Within DFT-PBEsol, a vanadium-on-titanium substitution (site 2 of 2) in Ti2Ir3Rh3 (#187) (1 of 6 replaced) is found to have a density of states within about 0.4 eV of the Fermi energy of 0.821 states/eV per atom. Within DFT-PBEsol, Cs2NaTiCl6 (1 1 0) (#225) (7.3 Å thick film) is found to have an electron affinity χ of 3.7 eV. The neutral selenium vacancy (VSe) (site 4 of 4) in NbWS2Se2 (#156) (48-atom supercell, referenced to the pure elements) was studied in DFT (LDA) (remark: doubtful: it includes the strain energy of another functional's geometry), where its energy of formation equals 2.3 eV. A nanosheet of SnAu2F8 (#2) (2 monolayers) was studied in HSE06+D3(BJ) (remark: doubtful), where its harmonic average of the effective mass of holes over crystal directions equals 5.344 m₀. Within DFT-HSE06, ZnInPS (11-20) (#160) (8.0 Å thick film) is found to have a mean NN distance of 2.381 Å, a film thickness t from the outermost nuclear positions of 6.843 Å and a minimum interatomic distance of 2.335 Å. Sr3SSe2 (0 1 0) (#71) (12.3 Å thick film) was studied in MACE-MPA-0+D3(BJ) (machine-learned potential), where its surface energy per unit area equals 0.6 J/m2. TiSi7C8 (#8) was studied in DFT-HSE06, where its theoretical width of the largest electronic gap close to EF equals 2.516 eV and its theoretical E_gap (HOMO-LUMO) equals 2.516 eV. A silver-on-bismuth substitution (AgBi) in Ti6ZnBi (#187) (1 of 6 replaced) was studied in HISS, where its density of states within about 0.4 eV of the Fermi energy equals 0.556 states/eV per atom. SmCu2Sn2 (#129) was studied in DFT-PBEsol, where its volume per atom equals 21 A^3/atom. Within DFT-r2SCAN, neutral interstitial cadmium (Cd_i) in MgCd5Te6 (#115) (24 atoms/cell) is found to have a max. displacement of host atoms of 0.196 Å. Within r²SCAN+rVV10, the neutral boron interstitial (B_i) in Y3PdIn2Al3 (#157) (27-atom supercell, referenced to the pure elements) is found to have an energy of formation of 1.5 eV. Ga3NP2 (0 1 0) (#44) (21.9 Å thick film) was studied in r²SCAN+rVV10, where its electron affinity χ equals 4.8 eV. Within MS1, a manganese-on-platinum substitution (MnPt) in B20 PtAl (#198) (x_Mn = 6.25%) is found to have a density of states within about 0.4 eV of the Fermi energy of 0.185 states/eV per atom, a spin polarization near the Fermi level of -35.86 %, a net magnetic moment of the simulation cell (spin only) of 3.962 μ_B and a largest atomic spin magnetic moment of 3.599 μ_B. ordered Sr0.75Ca0.25Ag (#123) was studied in DFT-PBEsol, where its density of states within about 0.4 eV of the Fermi energy equals 0.685 states/eV per atom. Within DFT (LDA), Co4Ni5 (1 0 0) (#139) (11.0 Å thick film) is found to have a work function of 4.5 eV. Pd substituting for Pt (next to 8 Pt, 2 Sb and 2 Zn) in Pt6ZnSb (P4/mmm) (1 in 24) was studied in DFT-HSE06, where its density of states within about 0.4 eV of the Fermi energy equals 0.392 states/eV per atom.